DFT results

compound, symmetry, method, remark, formation energy [eV/atom]
ordered In0.5Ga0.5S, P-6m2, rSCAN, doubtful: it includes the strain energy of another functional's geometry, -0.73